We ran r2SCAN on the point defect Zr$_{Y}$ (next to 3 As and 3 Te) in Y$_3$AsTe$_2$ [#164] (1-in-12 replacement) and found that its a is 4.230 angstrom, its c-axis length is 10.62 angstrom, its mean dopant–neighbour distance over the 6 closest atoms is 2.955 angstrom and its relative change in volume per atom is -1.119 %.

We ran r2SCAN on Na substituting for Zr (13-fold site) in Zr6CoSn2 [P-62m] (1 in 18) and found that its a is 7.992 angstrom, its c-axis length is 3.499 angstrom, its mean dopant–neighbour distance over the 13 closest atoms is 3.266 angstrom and its relative change in volume per atom is 0.627 %.

We ran PBEsol on the point defect Hf$_{Y}$ (14-fold site) in Y$_3$CTe [#63] (1-in-18 replacement) and found that its a is 3.804 angstrom, its b-axis lattice constant is 12.31 angstrom, its c-axis length is 9.517 angstrom, its mean dopant–neighbour distance over the 2 closest atoms is 2.299 angstrom and its relative change in volume per atom is -1.303 %.

We ran r2SCAN on Ta substituting for Sc in rock-salt ScN [Fm-3m] (1 in 16) and found that its a is 4.494 angstrom, its mean dopant–neighbour distance over the 6 closest atoms is 2.162 angstrom and its relative change in volume per atom is -1.034 %.

We ran PBEsol on the point defect S$_{Se}$ (5-fold site) in Pd$_3$Se$_4$ [#2] (1-in-20 replacement) and found that its a is 3.826 angstrom, its b-axis lattice constant is 6.335 angstrom, its c-axis length is 6.480 angstrom, its mean dopant–neighbour distance over the 5 closest atoms is 2.523 angstrom and its relative change in volume per atom is -0.662 %.

We ran r2SCAN on V$_6$CrGa [#200] and found that its a is 4.710 angstrom, its D$_{calc}$ is 6.791 g/cm^3, its average nearest-neighbor distance is 2.365 angstrom and its average distance from V to its 14 nearest neighbors is 2.737 angstrom.

When Sn substituting for Co (12-fold site) in Co4N [Pm-3m] (1 in 32) is calculated with r2SCAN, the a is 3.721 angstrom, the mean dopant–neighbour distance over the 12 closest atoms is 2.681 angstrom and the relative change in volume per atom is 1.252 %.

We ran r2SCAN on M-type LuTaO4 [C2/c] and found that its a is 6.936 angstrom, its b-axis lattice constant is 10.85 angstrom, its c-axis length is 5.038 angstrom and its β (conventional cell) is 131.0 degrees.

When Ta2Ru3In [P4/mmm] is calculated with r2SCAN, the a is 3.180 angstrom and the c-axis length is 9.474 angstrom.

We ran r2SCAN on Zr$_3$Pd$_2$Zn [#99] and found that its a is 3.296 angstrom and its c-axis length is 10.21 angstrom.

We ran r2SCAN on the point defect Ti$_{Hf}$ in Heusler HfNi$_2$Sn (1-in-8 replacement) and found that its a is 6.208 angstrom, its mean dopant–neighbour distance over the 8 closest atoms is 2.615 angstrom and its relative change in volume per atom is -0.901 %.

We ran r²SCAN+D3(BJ) on the point defect Sb$_{Se}$ (next to 1 Sn and 2 V) in VSnS$_2$Se$_2$ [#8] (1-in-12 replacement) and found that its a is 13.19 angstrom, its b-axis lattice constant is 3.637 angstrom, its c-axis length is 6.487 angstrom, its mean dopant–neighbour distance over the 3 closest atoms is 2.775 angstrom and its relative change in volume per atom is 1.151 %.

We ran HSE06 on V substituting for Nb in ferroelectric LiNbO3 [R3c] (1 in 8) and found that its a is 5.113 angstrom, its c-axis length is 13.80 angstrom, its mean dopant–neighbour distance over the 6 closest atoms is 1.929 angstrom and its relative change in volume per atom is -1.074 %.

When the point defect P$_{C}$ in KCN$_6$O$_2$ [#2] (1-in-4 replacement) is calculated with HSE06, the a is 5.275 angstrom, the b-axis lattice constant is 7.155 angstrom, the c-axis length is 8.619 angstrom, the mean dopant–neighbour distance over the 3 closest atoms is 1.759 angstrom and the relative change in volume per atom is 3.568 %.

We ran r2SCAN on the point defect Si$_{P}$ (site 2 of 2) in In$_6$NP$_4$As [#146] (1-in-8 replacement) and found that its a is 7.082 angstrom, its c-axis length is 20.11 angstrom, its mean dopant–neighbour distance over the 4 closest atoms is 2.569 angstrom and its relative change in volume per atom is 0.742 %.

We ran r²SCAN+D3(BJ) on 2H-NbSe$_2$ [#194] and found that its a is 3.460 angstrom and its c-axis length is 12.54 angstrom. In the lab, NbSe2 (P63/mmc) shows a = 3.442, c = 12.54 Å (2Ha-NbS2 type, 293 K).

We ran r2SCAN on TaNbN [#11] and found that its a is 4.849 angstrom, its b-axis lattice constant is 3.104 angstrom, its c-axis length is 5.402 angstrom, its D$_{calc}$ is 11.76 g/cm^3, its average nearest-neighbor distance is 2.160 angstrom and its β (conventional cell) is 90.12 degrees.

We ran PBEsol on AgAl$_6$ [#12] and found that its a is 4.985 angstrom, its b-axis lattice constant is 2.854 angstrom, its c-axis length is 16.04 angstrom, its D$_{calc}$ is 3.946 g/cm^3, its average nearest-neighbor distance is 2.808 angstrom and its average distance from Ag to its 12 nearest neighbors is 2.827 angstrom.

We ran r2SCAN on Cl substituting for O (site 1 of 4) in CoP2O7 [C2] (1 in 21) and found that its a is 6.745 angstrom, its b-axis lattice constant is 7.848 angstrom, its c-axis length is 4.524 angstrom, its mean dopant–neighbour distance over the 2 closest atoms is 2.162 angstrom and its relative change in volume per atom is 4.215 %.

We ran r2SCAN on Mn$_2$ZnGa [#123] and found that its a is 3.856 angstrom and its c-axis length is 3.680 angstrom.

When the point defect W$_{Al}$ in β-NiAl (1-in-16 replacement) is calculated with r2SCAN, the a is 2.875 angstrom, the mean dopant–neighbour distance over the 8 closest atoms is 2.484 angstrom and the relative change in volume per atom is 1.313 %.

When the point defect Re$_{V}$ in L12 VCo$_3$ (1-in-8 replacement) is calculated with r2SCAN, the a is 3.484 angstrom, the mean dopant–neighbour distance over the 12 closest atoms is 2.470 angstrom and the relative change in volume per atom is 0.716 %.

We ran r2SCAN on I substituting for Te (site 1 of 2) in Sc6As2Te3Se [P-1] (1 in 9) and found that its a is 3.988 angstrom, its b-axis lattice constant is 8.118 angstrom, its c-axis length is 9.052 angstrom, its mean dopant–neighbour distance over the 6 closest atoms is 3.113 angstrom and its relative change in volume per atom is 0.498 %.

When BaPdIn [#189] is calculated with r2SCAN, the a is 7.901 angstrom, the c-axis length is 4.537 angstrom, the D$_{calc}$ is 7.282 g/cm^3, the average nearest-neighbor distance is 3.080 angstrom and the smallest interatomic separation is 2.914 angstrom.

When the point defect Cu$_{In}$ in corundum-type In$_2$S$_3$ (1-in-12 replacement) is calculated with r2SCAN, the a is 6.556 angstrom, the c-axis length is 17.61 angstrom, the mean dopant–neighbour distance over the 6 closest atoms is 2.474 angstrom and the relative change in volume per atom is -2.040 %.

When the point defect N$_{P}$ (site 1 of 2) in Ga$_3$Al$_2$P$_2$As$_3$ [#8] (1-in-6 replacement) is calculated with r2SCAN, the a is 12.94 angstrom, the b-axis lattice constant is 3.903 angstrom, the c-axis length is 9.546 angstrom, the mean dopant–neighbour distance over the 4 closest atoms is 2.035 angstrom and the relative change in volume per atom is -3.763 %.

When Sn substituting for Ga in Cu2GaAlO4 [P-3m1] (1 in 4) is calculated with r2SCAN, the a is 2.948 angstrom, the c-axis length is 11.55 angstrom, the mean dopant–neighbour distance over the 6 closest atoms is 2.068 angstrom and the relative change in volume per atom is 4.074 %.

When MgCd2Se3 [P-3m1] is calculated with HSE06, the a is 3.972 angstrom, the c-axis length is 9.732 angstrom, the D$_{calc}$ is 6.071 g/cm^3, the average nearest-neighbor distance is 2.794 angstrom and the smallest interatomic separation is 2.757 angstrom.

We ran r2SCAN on the point defect Cu$_{Co}$ in YTi$_2$Co$_2$ [#139] (1-in-10 replacement) and found that its a is 4.163 angstrom, its c-axis length is 9.735 angstrom, its mean dopant–neighbour distance over the 5 closest atoms is 2.512 angstrom and its relative change in volume per atom is 0.830 %.

We ran r2SCAN on the point defect O$_{F}$ in cubic TiF$_3$ (1-in-24 replacement) and found that its a is 3.902 angstrom, its mean dopant–neighbour distance over the 2 closest atoms is 1.822 angstrom and its relative change in volume per atom is -0.672 %.

We ran r2SCAN on Sr$_3$In$_4$Ga$_2$ [#12] and found that its a is 11.72 angstrom, its b-axis lattice constant is 4.874 angstrom, its c-axis length is 9.437 angstrom, its D$_{calc}$ is 5.532 g/cm^3, its average nearest-neighbor distance is 2.971 angstrom and its β (conventional cell) is 106.3 degrees.

We ran r2SCAN on a vanadium atom occupying a Nb lattice site (site 2 of 2) in Nb$_2$Mo$_2$CN$_3$ [#156] (x_V = 25%) and found that its a is 2.903 angstrom, its c-axis length is 11.35 angstrom, its mean dopant–neighbour distance over the 6 closest atoms is 2.122 angstrom and its relative change in volume per atom is -2.612 %.